{"formula": "Ta(110) (clean surface)", "case": "surface Ta atom (bonded to 10 Ta, and to Cl of the adsorbate; level with the adsorbate-free surface's top heavy atom; one of 4 alike) beside the adsorbed product of the step BCl3 → BCl2* + Cl*, surface coverage 0.81 nm⁻²", "xc": "r2SCAN+rVV10", "remark": "the product may have lower forms", "shortest Ta-Ta bond distance [Å]": 2.73, "longest Ta–Ta bond [Å]": 3.48, "Ta–Cl bond length to the adsorbate [Å]": 2.52}